Computed values

Calculations on an O atom (bonded to 4 Zn; 2.61 Å from the defect) at an O vacancy holding one H (charge -1; as H on metal; the missing O was bonded to 1 In, 1 Ga and 2 Zn; nearest metals Ga at 1.7 Å, Zn at 2.0 Å, Zn at 2.4 Å, In at 3.1 Å and Ga at 3.2 Å) in amorphous InGaZnO4 with HSE06 on r2SCAN geometries (remark: such values missed their lab check; a learned potential made the glass; it may ionize in a larger cell; metals trap two of the electrons, and in HSE06 such forms are almost never as stable as charge +1) yield a quadrupole coupling C_Q of ¹⁷O of 2.58 MHz.

With LAK on r2SCAN geometries, we obtain for an O atom (bonded to 2 In and 2 Ga; to 1 In and 2 Ga without the defect; 3.02 Å from the defect) at an O vacancy holding one H (charge -1; as H on metal; the missing O was bonded to 1 In, 1 Ga and 2 Zn; nearest metals In at 1.8 Å, Zn at 2.0 Å, Zn at 2.3 Å, Ga at 2.7 Å and Ga at 3.5 Å) in amorphous In-Ga-Zn oxide (In:Ga:Zn = 2:1:1) (remark: such values missed their lab check; a learned potential made the glass; it may ionize in a larger cell; metals trap two of the electrons, and in HSE06 such forms are almost never as stable as charge +1) a quadrupole coupling C_Q of ¹⁷O of 3.27 MHz.

Calculations on an O atom (bonded to 4 Zn; 3.49 Å from the defect) at an O vacancy (charge +2; the missing O was bonded to 2 In and 2 Zn; nearest metals Zn at 2.0 Å, Zn at 2.4 Å, In at 2.4 Å, In at 2.7 Å and Zn at 3.0 Å) in a-In–Ga–Zn–O with cation ratio In:Ga:Zn = 5:1:6 with r²SCAN (remark: such values missed their lab check; a learned potential made the glass) yield a quadrupole coupling C_Q of ¹⁷O of -3.53 MHz and a field-gradient asymmetry η of 0.48.

Calculations on an O atom (bonded to 2 In and 2 Zn; 3.47 Å from the defect) at interstitial H (charge -1; as H on metal; nearest metals Ga at 1.6 Å, In at 2.2 Å, Zn at 3.2 Å, Zn at 3.3 Å and Zn at 3.3 Å) in a-In–Ga–Zn–O with cation ratio In:Ga:Zn = 3:1:2 with LAK on r2SCAN geometries (remark: such values missed their lab check; a learned potential made the glass; usually not the lowest form at this charge) yield a quadrupole coupling C_Q of ¹⁷O of -2.19 MHz.

With LAK on r2SCAN geometries, we obtain for an O atom (bonded to 3 In and 1 Zn; 3.32 Å from the defect) at an O vacancy holding one H (charge +1; as H on metal; the missing O was bonded to 1 In and 3 Zn; nearest metals Zn at 1.9 Å, Zn at 2.0 Å, Zn at 2.2 Å, In at 2.4 Å and Zn at 3.0 Å) in amorphous indium zinc oxide with an atomic In:Zn ratio of 1:1 (remark: such values missed their lab check; a learned potential made the glass) a quadrupole coupling C_Q of ¹⁷O of -1.90 MHz.